When a (2 1 1)-oriented surface of scandium silicide (Sc₃Si₂) in No. 127 is calculated with DFT-r2SCAN (remark: on (211), N next to Sc, H to Sc and Si), the r2SCAN NH₃* dissociation barrier is 0.52 eV, the EFS(NH₃ dissociation, adjacent fragments, r²SCAN) is -2.20 eV and the NH₃ dissociation TS energy (r2SCAN) is -0.879 eV.